Task: estimate the binary-encounter-Bethe (BEB) theory on Hartree-Fock orbitals with an ωB97M-V threshold result for gaseous PdF4 (name: palladium tetrafluoride) (remark: not checked against measurements; its ionization threshold is unsure; Hartree-Fock's electronic state may differ from DFT's).
Answer: peak total electron-impact ionization cross section 7.23 Å² and electron energy at the peak of the ionization cross section 127 eV

Task: estimate the binary-encounter-Bethe (BEB) theory on Hartree-Fock orbitals with an ωB97M-V threshold result for gaseous CuF(NH2) (name: amidofluorocopper) (remark: not checked against measurements; Hartree-Fock's electronic state may differ from DFT's).
Answer: peak total electron-impact ionization cross section 6.21 Å² and electron energy at the peak of the ionization cross section 125 eV

Task: estimate the binary-encounter-Bethe (BEB) theory on Hartree-Fock orbitals with an ωB97M-V threshold result for gaseous CHF2CF2CHF2 (name: 1,1,2,2,3,3-hexafluoropropane) (remark: its ionization threshold is unsure).
Answer: peak total electron-impact ionization cross section 10.2 Å²

Task: estimate the binary-encounter-Bethe (BEB) theory on Hartree-Fock orbitals with an ωB97M-V threshold result for gaseous Ga(NMe3) (name: (trimethylamine)gallium) (remark: not checked against measurements).
Answer: peak total electron-impact ionization cross section 14.9 Å² and electron energy at the peak of the ionization cross section 66 eV

Task: estimate the binary-encounter-Bethe (BEB) theory on Hartree-Fock orbitals with an ωB97M-V threshold result for gaseous TaOI2 (name: diiodooxotantalum) (remark: not checked against measurements; Hartree-Fock's electronic state may differ from DFT's).
Answer: peak total electron-impact ionization cross section 15.0 Å² and electron energy at the peak of the ionization cross section 62 eV

Q: What does binary-encounter-Bethe (BEB) theory on Hartree-Fock orbitals with an ωB97M-V threshold give for gaseous P(NCO)3 (name: tris(isocyanato)phosphine) (remark: not checked against measurements)?
A: The peak total electron-impact ionization cross section is 14.0 Å² and the electron energy at the peak of the ionization cross section is 93 eV.

Task: estimate the binary-encounter-Bethe (BEB) theory on Hartree-Fock orbitals with an ωB97M-V threshold result for gaseous Mn(allyl)2 (name: bis(allyl)manganese) (remark: not checked against measurements; Hartree-Fock's electronic state may differ from DFT's; a ground state's spin is unsure).
Answer: peak total electron-impact ionization cross section 18.0 Å² and electron energy at the peak of the ionization cross section 76 eV

Task: estimate the binary-encounter-Bethe (BEB) theory on Hartree-Fock orbitals with an ωB97M-V threshold result for gaseous AuCl(CNMe) (name: chloro(methyl isocyanide)gold) (remark: not checked against measurements; Hartree-Fock's electronic state may differ from DFT's).
Answer: peak total electron-impact ionization cross section 15.1 Å² and electron energy at the peak of the ionization cross section 76 eV

Task: estimate the binary-encounter-Bethe (BEB) theory on Hartree-Fock orbitals with an ωB97M-V threshold result for gaseous V(vinyl)Cl3 (name: trichloro(vinyl)vanadium) (remark: not checked against measurements; its ionization threshold is unsure; Hartree-Fock's electronic state may differ from DFT's).
Answer: peak total electron-impact ionization cross section 16.2 Å² and electron energy at the peak of the ionization cross section 75 eV

Q: What does binary-encounter-Bethe (BEB) theory on Hartree-Fock orbitals with an ωB97M-V threshold give for gaseous C2H (name: ethynyl radical)?
A: The peak total electron-impact ionization cross section is 3.92 Å².

Q: What does binary-encounter-Bethe (BEB) theory on Hartree-Fock orbitals with an ωB97M-V threshold give for gaseous TeOCl2 (name: dichlorooxotellurium) (remark: not checked against measurements)?
A: The peak total electron-impact ionization cross section is 11.1 Å² and the electron energy at the peak of the ionization cross section is 75 eV.

Q: What does binary-encounter-Bethe (BEB) theory on Hartree-Fock orbitals with an ωB97M-V threshold give for gaseous As(vinyl)3 (name: trivinylarsine) (remark: not checked against measurements)?
A: The peak total electron-impact ionization cross section is 18.3 Å² and the electron energy at the peak of the ionization cross section is 69 eV.

Task: estimate the binary-encounter-Bethe (BEB) theory on Hartree-Fock orbitals with an ωB97M-V threshold result for gaseous IrO2I (name: iododioxoiridium) (remark: not checked against measurements; Hartree-Fock's electronic state may differ from DFT's).
Answer: peak total electron-impact ionization cross section 11.1 Å² and electron energy at the peak of the ionization cross section 78 eV

Q: What does binary-encounter-Bethe (BEB) theory on Hartree-Fock orbitals with an ωB97M-V threshold give for gaseous NiHF (name: fluorohydridonickel) (remark: not checked against measurements; its ionization threshold is unsure; Hartree-Fock's electronic state may differ from DFT's)?
A: The peak total electron-impact ionization cross section is 4.26 Å² and the electron energy at the peak of the ionization cross section is 106 eV.

Task: estimate the binary-encounter-Bethe (BEB) theory on Hartree-Fock orbitals with an ωB97M-V threshold result for gaseous Fe(CO)4(PH3) (name: tetracarbonyl(phosphine)iron) (remark: not checked against measurements; its ionization threshold is unsure; Hartree-Fock's electronic state may differ from DFT's).
Answer: peak total electron-impact ionization cross section 17.3 Å² and electron energy at the peak of the ionization cross section 95 eV

Q: What does binary-encounter-Bethe (BEB) theory on Hartree-Fock orbitals with an ωB97M-V threshold give for gaseous IrI(CO)2 (name: dicarbonyliodoiridium) (remark: not checked against measurements; Hartree-Fock's electronic state may differ from DFT's)?
A: The peak total electron-impact ionization cross section is 14.8 Å² and the electron energy at the peak of the ionization cross section is 76 eV.